DFT results

Measurements on Si3N4 (phase not stated) find a mean surface energy of 1.8 J/m² (powder, clean, not oxidised).
Q: What does DFT-r2SCAN give for β-Si<sub>3</sub>N<sub>4</sub> (remark: with most of the surface rearranged)?
A: The elongation of the Wulff shape is 1.37, the Wulff shape flatness is 1, the fractional area of the dominant set of symmetry-equivalent faces on the Wulff polyhedron is 59 %, the surface energy weighted by Wulff facet area fractions is 2.49 J/m², the formation energy of a 5 nm nanoparticle is -1.073 eV/atom and the equilibrium morphology sphericity is 0.92.